Simulation summary

1. ScMgCo4B4 (space group P4/mmm), (001) surface, no spin: r2SCAN meta-GGA surface energy 1.62 J/m2
2. Zr5TaSi4 (space group P4/m, tetragonal), (211) slab: r2SCAN meta-GGA surface energy 2.10 J/m2
3. Ag9Ge2O8(NO3) (space group P1, triclinic), (11-1) slab: r2SCAN meta-GGA (remark: may be polar) surface energy 0.42 J/m2
4. ScIrCu (space group Imma, orthorhombic), (100) slab: r2SCAN meta-GGA surface energy 1.94 J/m2